DFT results

* orthorhombic In<sub>4</sub>SrBa<sub>5</sub>O<sub>12</sub> (Cmmm, orthorhombic), (010) surface: r²SCAN ionization potential 4.28 eV
* triclinic W<sub>8</sub>Sn<sub>8</sub>O<sub>33</sub> (P1, triclinic): r2SCAN+U bulk modulus 78 GPa
* TiWN2 (R3m), (10-11) surface: r²SCAN surface energy 2.10 J/m2
* trigonal Al<sub>6</sub>Co<sub>2</sub>BeO<sub>12</sub> (P-3m1, trigonal): r2SCAN+U density 4.17 g/cm³, energy above competing phases 17 meV/atom
* Co15Ge4Si26 (C2/m), (001) surface, no spin: r²SCAN surface energy 1.10 J/m2
* orthorhombic Pa<sub>2</sub>SrO<sub>6</sub> (Immm, orthorhombic), (051) surface: r²SCAN surface energy 0.93 J/m2
* orthorhombic In<sub>3</sub>Pd (Cmcm, orthorhombic): revTPSS magnetic moment 0.00 μB/atom
* tetragonal Ti<sub>4</sub>SrBa<sub>3</sub>O<sub>12</sub> (I4mm, tetragonal), (211) surface: r²SCAN (remark: may be polar) surface energy 2.02 J/m2